Simulation summary

| crystal | symmetry | system | theory | remark | result | measured |
|---|---|---|---|---|---|---|
| Sb3ScTe6 | R-3m | Zr incorporated on the Sc sublattice (Zr_Sc) | r²SCAN+rVV10 with HSE06 band edges | further charges may be stable | no. of unpaired e⁻ (charge +1) 0.00; no. of unpaired e⁻ (charge 0) 1 | - |
| InSb2S4Cl | C2/m | - | r²SCAN+rVV10 | - | exfoliation energy E_exf with the layer frozen at its bulk geometry 36.3 meV Å⁻²; interlayer distance in the bulk crystal 5.73 Å; closest interlayer contact distance 3.36 Å | - |
| (11-20)-oriented AlF6InV surface | P312 | terminated by F over F and F, from the bulk band edges | HSE | - | electron affinity χ 2.1 eV | - |
| zinc-blende GaP | F-43m | N on P's site next to N on P's site | HSE | - | pair binding energy (isolated defects minus complex) for (N_P-N_P)× from N_P× + N_P× -0.17 eV; pair binding energy (isolated defects minus complex) for (N_P-N_P)′ from N_P× + N_P× + e⁻ -0.05 eV | - |
| LaPtGe | I41md | (101) surface, ending in half a plane of La over Pt and, on the other side, ending in half a plane of La over La and Ge | r²SCAN | - | surface energy γ̄ (mean of top and bottom surfaces) 1.28 J m-2; tensile surface stress averaged over both faces and all in-plane directions 0.4 N/m | - |
| delafossite CuGaO2 | R-3m | - | r²SCAN | - | ΔE_hull 0.0 meV/atom; atomisation energy per atom 4.61 eV per atom; D_calc 6.30 g/cc | density = 6.034 g/cm³ (X-ray) |
| (103)-oriented AsTiZr surface | I4/mmm | terminated by a half layer of Ti over As | r²SCAN | - | direction-averaged surface stress (tensile positive) 2.3 N/m | - |
| Cu2S2SiTe2Zn | C2 | Cu-site vacancy (V_Cu) | HSE | - | (0/1−) defect level above the top of the valence band 0.08 eV; (0/1−) defect level below the bottom of the conduction band 1.70 eV | - |